Simulation summary

Formula  System  Functional  Remark  Result
Si absorbed interstitially just under the Al-terminated (001) surface of CuAl2 (θ phase)  1.4 Si/nm², most stable site at a depth of 2.15–4.3 Å  rev-vdW-DF2  a whole plane shifted sideways, so it may depend on the slab's size; metastable, as a structure with a displaced host atom lies lower  lowest of three vibrational eigenfrequencies with only the Si atom free to move 199 cm⁻¹; middle of the three vibrational frequencies of Si (host atoms fixed) 289 cm⁻¹; Si vibrational frequency (highest of three modes, frozen lattice) 306 cm⁻¹
transition-state structure for Si diffusing into Al3Ta(110) (Al termination)  1.4 Si atoms/nm², between its most stable site on the surface and that 2.15 to 5 Å deep  rev-vdW-DF2  the saddle leads to a state with a displaced host atom  vibrational wavenumber of Si in the frozen host (lower of two modes normal to the path) 346 cm⁻¹; Si vibrational frequency (higher of two transverse modes, frozen lattice) 394 cm⁻¹